Calculated properties

[r2SCAN+rVV10] Pt2STe2Se (P3m1): density of states within about 0.4 eV of the Fermi level = 0.246 states/eV per atom
[GGA-PBEsol] GaAl5As6 (P3m1), point defect In_Ga, sublattice concentration 1/4: substitution energy = 0.3 eV
[PET-OMAD-S (machine-learned potential)] ScPdZnAl (F-43m) (remark: without LO-TO splitting): top optical phonon = 266 cm⁻¹
[HSE06@PBE] ZnSiN2 (R-3m), (11-20) surface, 8.5 Å film: electron affinity = 3.8 eV
[GGA-PBEsol] VReB4 (P-6m2), neutral Re vacancy, 24-atom cell: density of states within about 0.4 eV of the Fermi level = 0.455 states/eV per atom
[GGA-PBE] CsCl-type RuSi: energy of formation = -0.6 eV per atom [measured: RuSi (phase not stated): formation enthalpy = -84.098 kJ/mol]
[GGA-PBE] Al6P2As3Sb (Cm): energy of formation = -0.5 eV per atom
[optB88-vdW] rock-salt ZrN, (001) slab, 6.8 Å thick film (remark: doubtful: it includes the strain energy of another functional's geometry): surface energy = 1.8 J/m²
[GGA-PBE] GaAlSb2 (P-4m2), point defect Zn_Ga, sublattice concentration 1/8: calculated widest gap near the Fermi level = 0.326 eV, calculated gap between filled and empty levels = 0.000 eV
[GGA-PBEsol] PtNiGeSi (Pmc21), (010) surface, 5.9 Å film: mean distance to the nearest neighbour = 2.326 Å, distance between the film's outermost nuclei = 4.595 Å, shortest distance between two atoms = 2.291 Å
[r²SCAN] ThSbSe (P4/nmm): density of states within about 0.4 eV of the Fermi level = 0.488 states/eV per atom
[GGA-PBE] HfTiN2 (Pmmn): volume = 11 Å³ per atom
[DFT-LDA] Si4C2SnGe (I-4) (remark: doubtful: it includes the strain energy of another functional's geometry): energy of mixing from Si2CGe and Si2CSn in the I-42d structure = 24.13 meV/atom
[WC] Ga5AlAs6 (R3), point defect O_As (site 4 of 4), sublattice concentration 1/12 (remark: doubtful: it includes the strain energy of another functional's geometry): substitution energy = -1.2 eV
[PET-MAD-S 1.6 (machine-learned potential)] wurtzite ZnTe (P63mc), (11-20) surface, 4.3 Å film: surface energy = 0.3 J/m² [measured: ZnTe (F-43m): surface energy = 0.56 J/m² ((110) face, fracture energy, fracture experiments)]
[MACE-MPA-0 (machine-learned potential)] rock-salt TiN (Fm-3m), P substituting for N, 1 in 16: substitution energy = 2.6 eV
[HSEsol] MoCrS4 (P-6m2): calculated widest gap near the Fermi level = 0.543 eV, calculated gap between filled and empty levels = 0.543 eV
[GGA-PBEsol] Na2Sb4O11 (R-3c), neutral point defect v_Na, 34-atom supercell: calculated widest gap near the Fermi level = 0.870 eV, calculated gap between filled and empty levels = 0.000 eV
[GGA-PBEsol] SnPb3Ge4 (I-42m): volume = 31 Å³ per atom
[PBE+D3(BJ)] TiSnS3Se (P3m1), point defect Br_Se, sublattice concentration 1/4 (remark: doubtful): net spin moment of the cell = 0.116 μB, largest spin moment on one atom = 0.029 μB
[r2SCAN+rVV10] Nb2STe3, 2D form (remark: doubtful): work function = 5.1 eV
[r²SCAN] NbN (I41md), point defect Hf_Nb, sublattice concentration 1/18: lattice constant a = 2.906 Å, lattice constant c = 10.34 Å, mean distance from the doped site to its 6 nearest neighbours = 2.257 Å, change in volume per atom = 0.421 %
[DFT-LDA] GaSe, neutral point defect Ga_Se in a sheet, 32-atom cell, Se-rich growth conditions (remark: doubtful: it includes the strain energy of another functional's geometry): defect formation energy = 3.9 eV
[r²SCAN] Hg2Zn3S5 (Cm), neutral S vacancy (site 2 of 5), 30-atom cell, from the pure elements: defect formation energy = 4.1 eV
[PBE+D3(BJ)] Ag4ClI3 (P3m1), neutral point defect v_Ag (site 1 of 4), 32-atom supercell: calculated widest gap near the Fermi level = 1.138 eV, calculated gap between filled and empty levels = 0.000 eV
[PET-MAD-S 1.6 (machine-learned potential)] YSc5N6 (Cmmm), (010) surface, 20.4 Å film: surface energy = 1.6 J/m²
[GGA-PBE] Mo3InTe3 (P63/m): lattice constant a = 9.637 Å, lattice constant c = 4.604 Å [measured: a = 9.326, c = 4.59 Å (Tl2Mo6Se6 type, powder, X-ray diffraction)]
[GGA-PBEsol] RbKAg8Te3Se3 (Pmm2): volume = 25 Å³ per atom
[HSE06@PBE] RbBSe3 (P21/c), (010) slab, 6.1 Å thick film: electron affinity = 1.6 eV
[GGA-PBE] Ta2WMo3 (Amm2), (010) surface, 4.6 Å film (remark: doubtful): density of states within about 0.2 eV of the Fermi level = 1.220 states/eV per atom
[BLYP] C49 HfSi2 (Cmcm) (remark: doubtful: it includes the strain energy of another functional's geometry): energy of formation = -0.3 eV per atom
[GGA-PBEsol] TiMoC (I-4m2), (100) slab, 6.3 Å thick film: work function = 4.1 eV